First-principles data

compound; symmetry; method; result
InNi3N; Pm-3m; r2SCAN meta-GGA; "reflectance dip wavelength 620 nm; reflectivity at the bottom of the spectral dip 33 %"
AlCu2La6; Immm; r2SCAN meta-GGA; formation energy per atom -0.14 eV atom⁻¹
CsCl-type RuTa; -; r2SCAN meta-GGA; "CIELAB lightness 73; CIELAB a* (+ red, − green) -1; color parameter b* -8; chroma in the CIE L*a*b* colour space 8"
AlNiBi2O6; R3; r²SCAN+U; cell volume per atom 11.8 Å^3/atom